wurtzite GaN (space group P6₃mc, hexagonal), F-Fe pair (F_N–Fe_Ga), charge +1, spin 2, about Cs symmetry, nucleus: N with 3 Ga at 1.91 to 1.94 Å and 1 Fe at 1.95 Å, 1.95 Å from the atom with the most spin by r2SCAN on HSE06 geometries => ¹⁴N nuclear quadrupole coupling constant -1.12 MHz, Voronoi atomic spin population ρ 0.116 electrons
zinc-blende BN, Zn on B's site, charge 0, spin 1/2, about C3v symmetry, nucleus: N with 3 B at 1.53 Å and 1 Zn at 1.86 Å, with the most spin by r2SCAN on HSE06 geometries => ¹⁴N nuclear quadrupole coupling constant 1.04 MHz, Voronoi atomic spin population ρ 0.306 electrons
wurtzite AlN (space group P63mc), Be on Al's site next to Zn on Al's site, charge -1, spin 1/2, about Cs symmetry, nucleus: N with 1 Be at 1.84 Å and 3 Al at 1.87 Å, 2.78 Å from the atom with the most spin by r2SCAN on HSE06 geometries => ¹⁴N nuclear quadrupole coupling constant 0.80 MHz, Voronoi atomic spin population ρ 0.098 electrons
beta-Si₃N₄, interstitial Rh atom (Rhᵢ), charge +2, spin 1/2, about Ci symmetry, nucleus: N with 3 Si at 1.75 to 1.76 Å and 1 Rh at 2.49 Å, 2.49 Å from the atom with the most spin, mean of 2 alike by r2SCAN on HSE06 geometries => ¹⁴N nuclear quadrupole coupling constant -1.22 MHz, Voronoi atomic spin population ρ 0.103 electrons
sinoite (Si₂N₂O), Co-for-Si substitution (Co_Si), charge 0, spin 5/2, about C1 symmetry, nucleus: N with 2 Si at 1.71 to 1.72 Å and 1 Co at 1.84 Å, 1.84 Å from the atom with the most spin by HSE06 (remark: the sign means little, as η is near 1) => ¹⁴N nuclear quadrupole coupling constant 0.27 MHz, ηQ 0.96
baddeleyite-type HfO₂, Nb-N pair (Nb_Hf–Nᵢ), charge +1, spin 1/2, about C1 symmetry, nucleus: N with 1 O at 1.33 Å, 1 Nb at 2.09 Å and 2 Hf at 2.21 to 2.46 Å, part of the defect and with the most spin by DD-PBE0 on HSE06 geometries (remark: this charge is never the stable one; the sign means little, as η is near 1) => ¹⁴N nuclear quadrupole coupling constant -4.32 MHz
diamond-cubic Ge (space group Fd-3m), N on Ge's site next to interstitial O, at the measured lattice, charge 0, spin 1/2, about C1 symmetry, nucleus: N with 3 Ge at 1.92 to 1.97 Å, part of the defect, 3.03 Å from the atom with the most spin by r2SCAN on HSE06 geometries => ¹⁴N nuclear quadrupole coupling constant -3.56 MHz, Voronoi atomic spin population ρ 0.100 electrons
rutile GeO₂, N-N pair (N_O–N_O), charge +1, spin 1/2, about C1 symmetry, nucleus: N with 1 N at 1.44 Å and 2 Ge at 1.92 to 1.93 Å, part of the defect and with the most spin by r2SCAN on HSE06 geometries (remark: this charge is never the stable one) => ¹⁴N nuclear quadrupole coupling constant -4.44 MHz, Voronoi atomic spin population ρ 0.689 electrons